Simulation summary

We ran transition-state theory on r2SCAN+rVV10 on H2 adsorbed on a full inhibitor layer of (dimethylamino)dimethyl(octyl)silane (bound by SiMe2(nOct)(NMe2) + H* → SiC10H23* + C2H7N; 0.7 per nm²) on methylated amorphous SiO2 (a model of SiOCH), with 2.8 Si-CH3 and 1.4 OH per nm² (1.45 nm² cell, gas at 10 Pa) (remark: this method missed its lab check on layers' densities and losses; one patch of a glass that a learned potential made; the slab may have a lower form) and found that its log10 of the fractional coverage of physisorbed or chemisorbed intact molecules in equilibrium with the gas at 250 °C, not counting reactions is -7.9.

When the reaction O-H* + Hf(NMe2)4 → O-Hf(NMe2)3* + HNMe2 (Hf(NMe2)4 = tetrakis(dimethylamido)hafnium) at a full inhibitor layer of pyridine (bound by pyridine → C5H4N* + H*; 2.0 per nm²) on amorphous MoO3 with 4.1 × 10¹⁴ OH/cm² (model of Mo native oxide) (cell footprint 1.46 nm²) is calculated with optB88-vdW//r2SCAN+rVV10 (remark: not checked against measurements; a structure isn't fully relaxed; its electronic state is in doubt; one patch of a glass that a learned potential made), the ΔE_rxn (separated reactants → adsorbed products) is -2.33 eV.

We ran optB88-vdW//r2SCAN+rVV10 on the reaction SiMe2(NMe2)2 → SiMe2(NMe2)* + NMe2* (SiMe2(NMe2)2 = bis(dimethylamino)dimethylsilane) on wurtzite-structure (B4) CoO(0001) with 5.7 bridging OH per nm², standing in for the native oxide of cobalt (cell footprint 1.40 nm²) (remark: r2SCAN+rVV10 missed its lab check on barriers; this method nearly closes the oxide's gap) and found that its ΔE‡ relative to the separated reactants is -0.26 eV.

We ran r2SCAN+rVV10 on bis(acetylacetonato)dicarbonylruthenium adsorbed on a full inhibitor layer of aniline (bound by aniline → C6H6N* + ½ H2; 4.5 per nm²) on bare TiN(100) (1.78 nm² cell) and found that its shortest O–H distance between the molecule and an inhibitor (O in the molecule, H in the inhibitor) is 2.49 angstrom, its h(Ru) of the precursor above the uppermost heavy atom of the unperturbed layer is 4.2 angstrom and its net Bader charge of the adsorbed molecule is -0.02 e.

We ran transition-state theory on optB88-vdW//r2SCAN+rVV10 on trichloro(cyclopentadienyl)hafnium adsorbed on clean distorted cubic-phase TaN(100) (1.54 nm² surface unit cell, gas-phase pressure of 10 Pa) (remark: not checked against measurements; a structure isn't fully relaxed; its electronic state is in doubt; the ideal slab's distortion is peculiar to this cell) and found that its log10 of the fractional coverage of physisorbed or chemisorbed intact molecules in equilibrium with the gas at 250 °C, not counting reactions is 0.0.

When (cyclopentadienyl)trimethoxohafnium adsorbed on a full inhibitor layer of butanethiol (bound by BuSH → C4H9S* + ½ H2; 6.1 per nm²), less one molecule per cell, on bare (111) face of copper (cell footprint 1.48 nm²) is calculated with r2SCAN+rVV10, the shortest Hf–H distance between the molecule and an inhibitor (Hf in the molecule, H in the inhibitor) is 2.99 angstrom, the h(Hf) of the precursor above the uppermost heavy atom of the unperturbed layer is 1.2 angstrom and the net Bader charge of the adsorbed molecule is -0.01 e.

When the reaction Ru(acac)3 → Ru(acac)2* + acac* (Ru(acac)3 = tris(acetylacetonato)ruthenium) on bare (110) face of tungsten (cell footprint 1.48 nm²) is calculated with RPBE//r2SCAN+rVV10 (remark: r2SCAN+rVV10 missed its lab check on barriers; a higher saddle may lie on the way; a lower path may exist; a structure isn't fully relaxed; crowded by its periodic images; the adsorbed molecule has a nearly broken bond), the surface reaction barrier starting from the adsorbed state is 0.93 eV.

We ran r2SCAN+rVV10 on the reaction [C6H6N]* + MoCl5 → Cl* + [C6H6N]MoCl4 at a full inhibitor layer of aniline (bound by aniline + OH* → C6H6N* + H2O; 4.6 per nm²) on hydroxylated monoclinic HfO2(-111), with 2.3 terminal OH and 2.3 bridging OH per nm² (1.31 nm² cell) (remark: not checked against measurements) and found that its ΔE_rxn (separated reactants → adsorbed products) is -1.45 eV and its overall reaction energy, separated reactants to separated products is -0.68 eV.

We ran rev-vdW-DF2//r2SCAN+rVV10 on bis(cyclopentadienyl)dimethylhafnium adsorbed on a full inhibitor layer of (dimethylamino)trimethylsilane (bound by SiMe3(NMe2) → SiC5H14N* + ½ H2; 1.9 per nm²) on bare (0001) face of ruthenium (cell footprint 1.57 nm²) (remark: not checked against measurements) and found that its molecular ΔE_ads (negative for binding) is -0.53 eV.

When the reaction N-H* + Hf(OtBu)4 → N-Hf(OtBu)3* + tBuOH (Hf(OtBu)4 = tetrakis(tert-butoxo)hafnium) on amorphous Si3N4 with 4.3 F and 4.3 NH per nm² (1.16 nm² cell) is calculated with r2SCAN+rVV10 (remark: its edge-sharing tetrahedra may be unusually reactive; one patch of a glass that a learned potential made; the slab has a lower form), the interatomic distance across the newly formed Hf–N bond in the relaxed product is 2.07 angstrom.

When the reaction Mo(PhEt)* + H2 → MoH(PhEt)* + H* (with that H on an atom that held the fragment) on amorphous WO3 with 4.1 OH per nm² (a model of tungsten's native oxide), carrying the product of Mo(PhEt)2 → Mo(PhEt)* + PhEt (1.46 nm² cell) is calculated with optB88-vdW//r2SCAN+rVV10 (remark: not checked against measurements; one patch of a glass that a learned potential made; the path runs on past a lower product; the precursor's own reaction is doubtful), the ΔE_rxn (separated reactants → adsorbed products) is 0.12 eV.

When the reaction [C6H7N]* + HfCl4 → [C6H7N]·HfCl4 at a full inhibitor layer of aniline (bound by aniline → aniline*; 0.9 per nm²) on a-Al2O3 with 7.2 F/nm² (cell footprint 1.11 nm²) is calculated with optB88-vdW//r2SCAN+rVV10 (remark: not checked against measurements; one patch of a glass that a learned potential made; the slab has a lower form), the overall reaction energy, separated reactants to separated products is 1.28 eV.